Relaxed structures from a DFT study of interstitial H near the interface of Si3N4 on Si(111)

They can include metastable forms and reference structures, such as a clean host or a free molecule. Learned potentials proposed many of the starting structures, and made any amorphous part.

A periodic cell (H26N83Si172, charge -1), relaxed in r2SCAN:
281
Lattice="11.5491 0 0 0 13.3358 0 -0.9832 0.6514 26.3475" pbc="T T T"
Si 11.058 6.71 0.44
Si 1.613 3.453 0.483
Si 3.589 6.971 0.591
Si 5.311 3.739 0.685
Si 1.76 10.239 0.667
Si 3.502 0.285 0.806
Si 11.226 0.41 0.767
Si 5.672 10.288 0.772
Si 9.31 3.508 0.95
Si 7.32 7.063 0.957
Si 9.319 10.323 1.008
Si 7.493 0.255 1.157
Si 1.592 5.756 1.164
Si 11.291 9.034 1.274
Si 3.668 9.159 1.466
Si 1.575 12.476 1.51
Si 3.507 2.506 1.567
Si 7.258 2.555 1.582
Si 9.199 5.81 1.588
Si 5.428 5.893 1.637
Si 5.456 12.491 1.56
Si 11.296 2.54 1.708
Si 7.439 9.177 1.798
Si 9.447 12.515 1.83
Si 1.639 5.75 3.675
Si 11.304 9.071 3.739
Si 3.626 9.115 3.832
Si 3.542 2.469 3.922
Si 7.375 2.499 3.932
Si 9.346 5.769 3.917
Si 1.621 12.458 3.882
Si 5.478 12.486 3.912
Si 11.296 2.472 4.026
Si 5.435 5.787 3.961
Si 7.434 9.179 4.086
Si 9.422 12.477 4.117
Si 1.677 7.964 4.544
Si 3.565 11.334 4.622
Si 1.655 1.327 4.741
Si 5.473 1.367 4.712
Si 3.507 4.675 4.704
Si 7.396 4.701 4.715
Si 11.296 4.707 4.689
Si 5.494 8.013 4.735
Si 9.388 8.001 4.666
Si 11.321 11.271 4.699
Si 9.323 1.392 4.755
Si 7.412 11.418 4.766
Si 1.684 7.955 6.942
Si -0.259 4.657 7.048
Si 9.381 7.983 7.019
Si -0.242 11.319 7.038
Si 3.586 11.326 6.966
Si 1.667 1.325 7.093
Si 5.505 1.349 7.068
Si 9.329 1.347 7.109
Si 3.548 4.639 7.074
Si 7.431 4.665 7.059
Si 5.489 8.002 7.074
Si 7.405 11.392 7.095
Si 1.684 10.189 7.724
Si 9.345 10.225 7.736
Si -0.273 0.227 7.847
Si -0.236 6.872 7.791
Si 3.582 6.851 7.838
Si 7.425 6.886 7.808
Si 5.486 10.239 7.831
Si 3.602 13.521 7.8
Si 7.397 0.25 7.936
Si 1.631 3.547 7.898
Si 5.516 3.567 7.876
Si 9.348 3.556 7.882
Si 1.69 10.206 10.044
Si -0.227 6.846 10.131
Si 9.352 10.208 10.053
Si 3.629 13.492 10.133
Si 3.619 6.811 10.199
Si 7.414 6.856 10.154
Si 5.492 10.219 10.186
Si -0.261 13.58 10.219
Si 1.634 3.537 10.261
Si 5.564 3.542 10.262
Si 9.342 3.511 10.257
Si 7.399 13.54 10.308
Si -0.249 9.106 10.726
Si 3.608 2.382 10.839
Si 7.444 9.091 10.85
Si 9.356 5.769 10.886
Si 3.555 9.052 10.852
Si 1.69 12.419 10.873
Si 9.368 12.395 10.896
Si 1.681 5.774 11.037
Si -0.292 2.463 11.139
Si 5.547 5.75 11.128
Si 5.47 12.392 11.127
Si 7.443 2.394 11.198
Si -0.264 9.087 13.009
Si 3.608 2.349 13.129
Si 9.364 5.814 13.201
Si 3.485 9.054 13.16
Si 7.407 9.087 13.166
Si 9.389 12.35 13.214
Si 1.675 12.451 13.206
Si 1.786 5.807 13.417
Si -0.299 2.576 13.566
Si 5.604 5.735 13.573
Si 5.408 12.324 13.56
Si 7.474 2.321 13.656
Si 9.376 8.055 13.879
Si -0.191 11.255 13.893
Si 1.661 1.358 14.017
Si 5.443 8.091 14.007
Si 7.457 11.251 14.03
Si 3.651 4.472 14.092
Si 1.541 8.064 14.079
Si -0.244 5.036 14.21
Si 3.395 11.131 14.179
Si 9.542 1.067 14.306
Si 5.322 1.214 14.335
Si 7.652 4.656 14.352
H 7.641 11.045 15.499
N 9.702 8.227 15.593
N 5.394 8.698 15.629
N 0.165 11.221 15.631
N 1.949 1.419 15.727
N 3.533 3.842 15.684
H 7.11 2.079 15.782
N -0.528 5.862 15.831
N 1.054 8.427 15.802
N 3.008 10.459 15.82
N 9.859 13.571 15.859
N 8.13 4.773 16.044
H 9.394 9.116 15.977
N 4.783 1.209 16.067
H 6.151 8.364 16.222
Si 3.336 2.204 16.299
Si -0.405 7.608 16.312
Si 1.34 10.103 16.328
H 1.532 0.739 16.368
Si 4.302 9.565 16.627
H -0.244 3.151 16.652
Si 9.755 4.976 16.657
Si -0.572 12.387 16.667
N 7.186 2.185 16.793
N 10.333 3.357 16.854
Si 7.142 3.88 17.245
Si 8.766 13.329 17.187
Si 4.044 4.342 17.269
N 7.047 12.972 17.262
Si 5.951 1.112 17.371
N 5.657 4.537 17.482
H 3.218 7.62 17.488
H 8.225 7.815 17.509
H 2.026 5.416 17.623
N 9.677 11.87 17.648
H 3.527 12.405 17.588
N 5.222 10.55 17.681
N 0.658 13.039 17.747
N 3.645 8.495 17.782
N 3.244 2.824 17.877
N 2.961 5.498 18.005
N 10.865 8.134 18.04
N 1.008 10.387 18.027
Si 6.621 11.471 18.038
H 0.33 0.546 18.215
N 9.614 5.773 18.177
Si 9.701 2.656 18.273
N 9.404 0.991 18.427
Si 9.307 7.4 18.392
N 7.862 10.324 18.512
N 3.232 12.14 18.523
N 8.227 3.555 18.608
Si 1.566 11.92 18.725
N 5.139 1.386 19.012
H 10.071 5.331 18.967
Si 0.11 9.312 19.038
Si 9.257 11.175 19.124
H 0.2 3.444 19.159
Si 4.465 11.129 19.186
N 6.141 8.076 19.293
Si 4.447 8.349 19.279
Si 3.749 2.488 19.43
N -0.529 2.791 19.422
H 7.356 1.032 19.549
N 5.904 12.031 19.488
Si 3.094 5.538 19.715
Si 7.348 9.216 19.654
Si 8.716 0.615 19.938
H 1.625 1.696 19.929
N 8.487 7.743 19.965
N 10.363 10.125 19.994
Si 7.85 4.124 20.137
N 3.732 7.083 20.126
N 4.072 4.096 20.197
N 6.646 5.348 20.223
Si 5.6 13.546 20.181
N 4.147 9.775 20.262
N 8.603 12.278 20.301
Si 6.835 6.96 20.379
N 1.204 8.965 20.352
N 2.446 1.906 20.494
N 1.553 6.064 20.512
N 1.52 11.937 20.457
Si 2.226 7.648 20.821
H 9.067 7.84 20.807
N 9.366 4.457 20.866
Si 10.43 3.077 20.995
Si 5.524 4.315 21.117
N 9.212 1.75 21.152
N 6.822 3.17 21.165
N 7.191 9.886 21.194
N 4.39 12.924 21.279
Si 1.378 10.453 21.382
N 6.595 0.603 21.579
Si 2.786 12.48 21.636
Si 7.737 11.494 21.706
N 0.397 3.864 21.776
Si 10.23 10.067 21.771
Si 0.722 5.529 21.896
Si 7.644 1.912 21.96
N 6.512 7.303 22.033
Si 3.784 9.606 22.037
Si 2.087 1.917 22.216
N 2.762 10.896 22.342
Si 9.509 4.99 22.449
N 2.745 8.218 22.368
N -0.78 6.17 22.497
Si 6.599 8.905 22.522
N 0.159 10.407 22.521
N 9.123 11.115 22.584
Si 5.511 13.093 22.592
N 5.175 4.887 22.724
N 9.632 8.65 22.715
N 2.443 13.635 22.795
N 6.535 11.828 23.018
H 2.667 5.489 23.092
N 5.088 9.491 23.071
N 0.617 1.882 23.208
N 3.342 2.661 23.241
N 8.113 5.449 23.157
Si 6.479 5.969 23.161
N 1.736 5.862 23.275
N 9.991 3.572 23.361
Si 0.136 3.496 23.485
Si 10.495 7.437 23.628
N 7.836 1.888 23.656
Si 1.992 7.528 23.785
Si 8.911 9.854 23.764
Si 3.319 1.055 24.045
Si 4.405 3.842 23.961
N 7.305 9.449 24.046
N 4.989 13.89 24.02
N 0.432 8.181 24.133
Si 5.967 10.574 24.094
Si 0.19 9.922 24.189
Si 6.377 1.535 24.554
Si 9.145 2.67 24.573
N 5.622 2.997 24.834
N 6.642 6.155 24.841
Si 0.602 1.706 24.921
Si 8.311 5.669 24.868
N 10.158 10.128 24.894
H 3.933 7.917 25.019
H 2.009 11.199 24.972
N 9.625 6.868 25.079
N 0.651 3.495 25.16
H 6.287 3.696 25.164
N 2.96 7.672 25.192
H 5.069 12.216 25.245
N 3.894 4.72 25.341
H 3.355 5.575 25.259
N 1.111 10.841 25.273
H 10.095 11.058 25.291
N 2.185 1.006 25.406
N 10.361 1.484 25.366
N 5.127 11.21 25.42
N 8.561 4.048 25.547
H 6.157 6.773 25.499
H 7.675 13.346 25.636
N 7.082 0.795 25.874
H 8.059 11.233 25.903

A periodic cell (H26N83Si172, charge +1), relaxed in r2SCAN:
281
Lattice="11.5491 0 0 0 13.3358 0 -0.9832 0.6514 26.3475" pbc="T T T"
Si 1.618 3.41 0.495
Si 11.144 6.709 0.472
Si 3.613 6.947 0.567
Si 11.234 0.335 0.746
Si 5.299 3.621 0.737
Si 7.448 6.679 0.677
Si 1.788 10.204 0.654
Si 5.662 10.241 0.717
Si 3.498 0.209 0.781
Si 9.349 10.281 0.936
Si 9.337 3.391 1.02
Si 7.501 0.192 1.146
Si 1.646 5.707 1.181
Si 11.325 9.019 1.275
Si 7.477 8.983 1.472
Si 3.68 9.117 1.464
Si 1.581 12.417 1.506
Si 3.487 2.411 1.577
Si 7.265 2.48 1.631
Si 9.354 5.679 1.62
Si 5.433 5.794 1.573
Si 5.468 12.434 1.555
Si 11.334 2.44 1.731
Si 9.448 12.454 1.823
Si 1.675 5.712 3.673
Si 11.333 9.036 3.73
Si 3.639 9.075 3.825
Si 3.566 2.412 3.924
Si 5.513 5.769 3.932
Si 7.456 9.016 3.864
Si 1.637 12.414 3.876
Si 5.489 12.43 3.898
Si 7.391 2.434 3.966
Si 11.313 2.402 4.039
Si 9.364 5.728 3.962
Si 9.435 12.412 4.101
Si 1.698 7.923 4.546
Si 9.414 7.968 4.642
Si 3.577 11.291 4.623
Si 7.426 11.287 4.633
Si 5.487 1.305 4.726
Si 3.562 4.638 4.651
Si 7.423 4.641 4.732
Si 11.331 4.646 4.672
Si 5.52 7.979 4.703
Si 11.34 11.229 4.701
Si 1.678 1.275 4.754
Si 9.339 1.325 4.766
Si 1.7 7.925 6.941
Si -0.247 4.625 7.036
Si 3.591 4.617 7.037
Si 9.388 7.956 7.004
Si -0.226 11.284 7.038
Si 3.598 11.291 6.966
Si 7.418 11.299 7.003
Si 1.686 1.287 7.1
Si 5.516 1.304 7.074
Si 9.345 1.3 7.112
Si 7.449 4.632 7.073
Si 5.519 7.973 7.052
Si 1.697 10.157 7.727
Si 9.359 10.19 7.725
Si -0.227 6.841 7.773
Si 3.606 6.825 7.815
Si 7.441 6.857 7.805
Si 5.502 10.203 7.816
Si 3.615 13.484 7.811
Si 1.66 3.524 7.863
Si 5.534 3.527 7.873
Si 9.365 3.514 7.878
Si -0.256 13.527 7.851
Si 7.41 13.509 7.885
Si 1.697 10.188 10.049
Si 9.356 10.188 10.046
Si -0.224 6.827 10.118
Si 3.637 13.472 10.143
Si 1.651 3.528 10.236
Si 3.632 6.795 10.182
Si 7.422 6.841 10.152
Si 5.502 10.2 10.177
Si -0.25 13.559 10.221
Si 5.573 3.521 10.258
Si 9.351 3.489 10.253
Si 7.405 13.496 10.276
Si -0.246 9.086 10.72
Si 3.615 2.368 10.837
Si 3.564 9.034 10.845
Si 7.45 9.075 10.849
Si 9.361 5.749 10.878
Si 1.698 12.402 10.881
Si 9.376 12.375 10.889
Si 1.69 5.763 11.018
Si -0.274 2.45 11.124
Si 5.554 5.733 11.116
Si 5.478 12.371 11.127
Si 7.45 2.36 11.175
Si -0.27 9.087 13.005
Si 3.607 2.356 13.13
Si 9.36 5.813 13.195
Si 3.483 9.054 13.156
Si 7.402 9.088 13.166
Si 9.385 12.349 13.21
Si 1.676 12.457 13.215
Si 1.784 5.812 13.404
Si 7.472 2.315 13.65
Si -0.294 2.579 13.554
Si 5.598 5.741 13.559
Si 5.408 12.323 13.565
Si 9.37 8.055 13.875
Si -0.194 11.258 13.887
Si 1.664 1.37 14.026
Si 5.438 8.095 14.007
Si 7.457 11.252 14.032
Si 3.647 4.484 14.088
Si 1.536 8.068 14.076
Si -0.245 5.04 14.198
Si 3.392 11.131 14.177
Si 9.54 1.073 14.291
Si 5.317 1.218 14.337
Si 7.637 4.666 14.341
H 7.646 11.045 15.502
N 9.688 8.231 15.593
N 5.385 8.695 15.633
N 0.153 11.226 15.628
N 1.945 1.457 15.737
N 3.532 3.879 15.692
H 7.095 2.151 15.789
N -0.537 5.876 15.816
N 1.046 8.435 15.801
N 3.002 10.464 15.818
N 9.855 13.589 15.851
N 8.089 4.823 16.041
H 9.381 9.126 15.966
N 4.772 1.233 16.07
H 6.136 8.349 16.228
Si 3.334 2.241 16.31
Si -0.416 7.619 16.308
Si 1.333 10.112 16.324
H 1.535 0.771 16.376
H -0.305 3.166 16.63
Si 9.722 5.013 16.626
Si 4.3 9.575 16.627
Si -0.577 12.403 16.655
N 7.153 2.255 16.802
N 10.273 3.386 16.824
Si 8.769 13.359 17.185
Si 7.102 3.946 17.259
Si 4.024 4.394 17.278
N 7.045 13.015 17.262
Si 5.943 1.154 17.368
N 5.628 4.619 17.524
H 3.21 7.64 17.502
H 8.186 7.838 17.52
H 3.517 12.436 17.583
H 1.989 5.431 17.663
N 5.219 10.572 17.677
N 9.676 11.907 17.656
N 0.654 13.06 17.733
N 3.645 8.513 17.792
N 3.248 2.871 17.892
N 2.928 5.527 18.036
N 10.847 8.155 18.045
N 0.998 10.404 18.027
Si 6.613 11.507 18.027
H 0.321 0.567 18.195
N 9.597 5.8 18.159
Si 9.648 2.715 18.258
N 9.391 1.042 18.419
Si 9.285 7.427 18.384
N 7.855 10.363 18.517
N 3.223 12.166 18.517
N 8.179 3.609 18.633
Si 1.556 11.941 18.712
H 10.206 5.412 18.871
N 5.134 1.432 19.017
Si 0.092 9.338 19.037
H 0.179 3.501 19.12
Si 9.251 11.213 19.127
Si 4.457 11.156 19.175
N 6.125 8.116 19.34
Si 4.429 8.376 19.293
Si 3.755 2.542 19.446
N -0.588 2.902 19.401
N 5.894 12.065 19.481
H 7.347 1.078 19.553
Si 3.072 5.572 19.743
Si 7.342 9.258 19.659
Si 8.711 0.665 19.931
H 1.645 1.683 19.934
N 8.475 7.777 19.976
N 10.346 10.154 20.004
Si 7.802 4.169 20.163
N 3.71 7.117 20.152
Si 5.586 13.58 20.167
N 4.056 4.148 20.267
N 6.615 5.405 20.286
N 4.13 9.81 20.265
N 8.605 12.328 20.304
Si 6.835 7.011 20.418
N 1.184 8.997 20.358
N 1.504 11.969 20.449
N 2.439 1.971 20.502
N 1.52 6.101 20.538
Si 2.2 7.683 20.831
H 9.076 7.874 20.801
N 9.285 4.511 20.945
Si 10.39 3.156 20.97
N 9.193 1.812 21.149
N 6.783 3.224 21.221
Si 5.507 4.385 21.187
N 7.199 9.938 21.2
N 4.372 12.954 21.265
Si 1.359 10.488 21.374
N 6.579 0.638 21.571
Si 2.769 12.507 21.621
Si 7.741 11.554 21.7
N 0.321 3.91 21.791
Si 10.211 10.102 21.778
Si 0.663 5.569 21.907
Si 7.625 1.946 21.96
Si 3.764 9.642 22.032
N 6.534 7.365 22.096
Si 2.075 1.952 22.214
N 2.741 10.931 22.342
N 2.723 8.249 22.382
Si 9.443 5.029 22.527
N -0.84 6.207 22.531
Si 6.601 8.983 22.525
N 0.145 10.43 22.521
N 9.115 11.166 22.597
Si 5.491 13.121 22.567
N 5.203 4.968 22.842
N 9.601 8.695 22.754
N 2.428 13.671 22.777
N 6.531 11.875 23.009
H 2.599 5.47 23.123
N 5.076 9.536 23.064
N 0.602 1.922 23.2
N 3.337 2.694 23.265
N 8.068 5.535 23.33
N 1.679 5.875 23.298
Si 6.471 6.098 23.261
Si 0.101 3.527 23.5
N 9.953 3.641 23.456
Si 10.47 7.481 23.649
N 7.826 1.891 23.661
Si 1.967 7.54 23.78
Si 8.901 9.922 23.786
Si 3.305 1.065 24.036
Si 4.421 3.837 23.994
N 4.966 13.887 24.013
N 0.413 8.203 24.148
N 7.285 9.509 24.079
Si 5.942 10.64 24.073
Si 0.189 9.947 24.18
Si 6.37 1.494 24.548
Si 9.126 2.65 24.593
Si 0.597 1.71 24.907
N 5.617 2.954 24.863
N 10.167 10.171 24.904
Si 8.371 5.659 25.016
H 3.886 8.044 24.957
H 2.022 11.211 24.954
N 9.631 6.888 25.139
N 0.655 3.491 25.171
H 6.322 3.592 25.225
N 6.638 6.376 25.175
N 2.97 7.658 25.171
H 4.952 12.248 25.206
H 3.474 5.613 25.315
N 1.133 10.838 25.265
H 10.131 11.107 25.294
N 2.17 0.991 25.391
N 10.355 1.474 25.361
N 4.014 4.755 25.391
N 5.058 11.246 25.379
H 5.938 5.672 25.475
N 8.5 4.015 25.609
H 7.697 13.321 25.618
H 8.133 11.292 25.845
N 7.087 0.755 25.862

A periodic cell (H26N83Si172, charge +1), relaxed in r2SCAN:
281
Lattice="11.5491 0 0 0 13.3358 0 -0.9832 0.6514 26.3475" pbc="T T T"
Si 1.617 3.368 0.493
Si 7.394 6.509 0.477
Si 11.158 6.729 0.61
Si 3.613 6.935 0.562
Si 11.226 0.3 0.738
Si 5.271 3.599 0.703
Si 1.798 10.195 0.664
Si 5.686 10.21 0.714
Si 3.497 0.184 0.774
Si 9.313 10.239 0.939
Si 9.348 3.369 1.038
Si 7.496 0.188 1.148
Si 1.66 5.668 1.173
Si 11.328 9.042 1.327
Si 7.467 8.856 1.401
Si 5.419 5.754 1.545
Si 3.687 9.103 1.463
Si 1.579 12.401 1.506
Si 5.471 12.409 1.549
Si 3.49 2.378 1.58
Si 7.253 2.478 1.623
Si 9.297 5.659 1.608
Si 11.336 2.401 1.734
Si 9.432 12.422 1.815
Si 1.664 5.693 3.673
Si 7.446 8.984 3.804
Si 11.327 9.027 3.762
Si 3.638 9.057 3.822
Si 3.558 2.39 3.924
Si 5.505 5.75 3.904
Si 1.635 12.399 3.876
Si 5.487 12.412 3.891
Si 7.382 2.42 3.958
Si 11.308 2.377 4.04
Si 9.344 5.711 3.95
Si 9.424 12.393 4.094
Si 1.697 7.906 4.545
Si 3.561 4.62 4.64
Si 9.393 7.951 4.633
Si 3.575 11.274 4.619
Si 7.42 11.251 4.61
Si 5.482 1.286 4.721
Si 7.408 4.625 4.727
Si 11.313 4.627 4.659
Si 5.522 7.957 4.687
Si 11.333 11.225 4.707
Si 1.674 1.258 4.759
Si 9.328 1.307 4.76
Si 1.696 7.909 6.94
Si -0.256 4.61 7.026
Si 3.585 4.603 7.028
Si 9.379 7.941 6.996
Si 5.516 7.958 7.038
Si -0.232 11.274 7.042
Si 3.594 11.277 6.962
Si 7.413 11.278 6.984
Si 1.681 1.272 7.102
Si 5.512 1.288 7.068
Si 9.338 1.285 7.106
Si 7.44 4.619 7.068
Si 1.693 10.144 7.723
Si 9.352 10.176 7.718
Si -0.235 6.827 7.764
Si 3.604 6.81 7.808
Si 7.435 6.843 7.801
Si 5.498 10.187 7.807
Si 3.612 13.469 7.809
Si 1.653 3.512 7.855
Si 5.527 3.513 7.867
Si 9.357 3.5 7.871
Si -0.263 13.516 7.852
Si 7.405 13.489 7.875
Si 1.693 10.177 10.045
Si 9.353 10.177 10.04
Si -0.23 6.816 10.111
Si 7.418 6.83 10.148
Si 3.635 13.461 10.14
Si 1.647 3.519 10.229
Si 9.347 3.478 10.247
Si 3.629 6.784 10.175
Si 5.499 10.188 10.169
Si -0.254 13.55 10.22
Si 5.569 3.51 10.252
Si 7.402 13.483 10.268
Si -0.25 9.075 10.714
Si 3.611 2.358 10.833
Si 3.562 9.023 10.838
Si 7.447 9.065 10.843
Si 9.357 5.738 10.874
Si 1.694 12.393 10.877
Si 9.373 12.364 10.885
Si 1.686 5.754 11.012
Si -0.278 2.442 11.118
Si 5.55 5.722 11.111
Si 5.476 12.36 11.121
Si 7.446 2.349 11.168
Si -0.272 9.08 13.001
Si 3.606 2.351 13.127
Si 3.482 9.047 13.149
Si 9.357 5.808 13.192
Si 7.402 9.083 13.16
Si 9.384 12.344 13.206
Si 1.676 12.452 13.211
Si 1.782 5.807 13.399
Si -0.293 2.575 13.548
Si 7.471 2.311 13.645
Si 5.595 5.735 13.555
Si 5.408 12.318 13.56
Si 9.368 8.05 13.874
Si -0.194 11.253 13.881
Si 1.665 1.365 14.023
Si 5.438 8.089 13.999
Si 7.456 11.247 14.028
Si 3.644 4.479 14.086
Si 1.535 8.063 14.071
Si -0.247 5.037 14.195
Si 3.394 11.125 14.17
Si 9.54 1.072 14.281
Si 5.317 1.214 14.334
Si 7.634 4.663 14.34
H 7.642 11.039 15.499
N 9.684 8.229 15.593
N 5.391 8.692 15.624
N 0.158 11.225 15.622
N 1.946 1.454 15.735
N 3.529 3.877 15.691
H 7.091 2.163 15.789
N -0.538 5.877 15.812
N 1.045 8.433 15.796
N 3.008 10.457 15.813
N 9.859 13.595 15.843
N 8.084 4.827 16.041
H 9.375 9.124 15.965
N 4.773 1.231 16.067
H 6.145 8.347 16.215
Si 3.335 2.24 16.309
Si -0.417 7.619 16.305
Si 1.338 10.109 16.316
H 1.536 0.77 16.374
H -0.311 3.168 16.63
Si 9.719 5.017 16.622
Si 4.307 9.57 16.62
Si -0.574 12.406 16.644
N 7.15 2.262 16.802
N 10.267 3.39 16.82
Si 8.772 13.366 17.176
Si 7.096 3.953 17.262
Si 4.02 4.395 17.276
N 7.049 13.018 17.259
Si 5.945 1.156 17.366
N 5.623 4.627 17.521
H 3.222 7.634 17.503
H 8.186 7.839 17.528
N 9.675 11.911 17.64
H 3.529 12.433 17.57
H 1.98 5.423 17.666
N 5.228 10.569 17.669
N 0.655 13.056 17.728
N 3.662 8.506 17.789
N 3.252 2.869 17.891
N 2.918 5.523 18.037
N 10.849 8.158 18.045
N 1.011 10.401 18.021
Si 6.62 11.506 18.021
H 0.322 0.563 18.191
N 9.599 5.802 18.157
Si 9.641 2.725 18.257
N 9.394 1.051 18.411
Si 9.287 7.427 18.389
N 7.859 10.358 18.513
N 3.233 12.165 18.505
N 8.171 3.616 18.64
Si 1.566 11.94 18.702
H 10.209 5.41 18.867
N 5.137 1.432 19.016
Si 0.099 9.342 19.03
H 0.176 3.508 19.117
Si 9.251 11.22 19.108
Si 4.463 11.151 19.164
Si 4.44 8.369 19.294
Si 3.759 2.544 19.448
N -0.596 2.918 19.401
N 6.135 8.112 19.366
H 7.346 1.091 19.541
N 5.898 12.06 19.478
Si 3.07 5.567 19.744
Si 7.352 9.255 19.664
Si 8.709 0.676 19.92
H 1.649 1.67 19.923
N 8.486 7.779 19.985
N 10.359 10.177 19.988
N 3.708 7.113 20.145
Si 7.789 4.175 20.172
Si 5.594 13.579 20.162
N 4.054 4.149 20.273
N 6.604 5.41 20.293
N 4.138 9.808 20.26
N 8.602 12.337 20.278
N 1.185 8.999 20.36
N 1.524 11.968 20.44
N 2.438 1.964 20.495
N 1.514 6.106 20.543
Si 6.843 7.009 20.456
Si 2.205 7.684 20.826
H 9.094 7.891 20.803
Si 10.382 3.168 20.969
N 9.276 4.521 20.954
N 9.189 1.821 21.144
N 6.769 3.227 21.231
Si 5.499 4.402 21.213
N 7.217 9.944 21.203
N 4.384 12.967 21.266
Si 1.379 10.491 21.365
N 6.603 0.625 21.562
Si 2.785 12.507 21.616
Si 7.732 11.58 21.679
N 0.317 3.913 21.793
Si 10.227 10.161 21.75
Si 0.666 5.566 21.914
Si 7.624 1.953 21.96
Si 3.786 9.641 22.027
N 6.558 7.356 22.137
Si 2.078 1.937 22.206
N 2.76 10.928 22.336
N 2.744 8.252 22.372
Si 9.415 5.014 22.548
Si 6.623 8.981 22.529
N 0.158 10.468 22.509
N 10.698 6.194 22.564
N 9.128 11.224 22.569
Si 5.501 13.134 22.57
N 9.613 8.745 22.719
N 2.432 13.659 22.777
N 5.173 4.989 22.859
N 6.533 11.88 23.006
H 2.603 5.48 23.114
N 5.096 9.532 23.067
N 0.598 1.903 23.186
N 3.332 2.684 23.245
N 8.032 5.479 23.343
N 1.685 5.885 23.296
Si 6.434 6.114 23.367
Si 0.098 3.505 23.493
N 9.952 3.623 23.452
Si 10.511 7.544 23.563
N 7.82 1.898 23.662
Si 1.991 7.548 23.767
Si 8.917 9.993 23.754
Si 3.308 1.066 24.03
Si 4.385 3.85 23.996
N 4.976 13.906 24.012
N 0.434 8.225 24.108
N 7.32 9.535 24.073
Si 5.952 10.646 24.07
Si 0.207 9.977 24.165
Si 6.364 1.529 24.557
Si 9.132 2.633 24.593
Si 0.596 1.689 24.896
N 5.599 2.983 24.865
N 10.178 10.17 24.883
Si 8.251 5.607 25.029
H 3.902 8.018 24.965
H 2.039 11.208 24.977
N 9.528 7.053 25.136
H 8.785 7.771 25.123
N 0.645 3.469 25.164
H 6.261 3.659 25.239
N 6.697 6.446 25.157
N 2.969 7.67 25.168
H 4.958 12.249 25.214
H 3.366 5.567 25.316
N 1.141 10.843 25.272
N 2.171 0.979 25.384
N 10.355 1.45 25.354
N 3.871 4.691 25.388
H 10.139 11.058 25.367
N 5.066 11.245 25.376
N 8.54 4.006 25.626
H 7.684 13.341 25.603
H 8.159 11.27 25.844
N 7.09 0.782 25.864
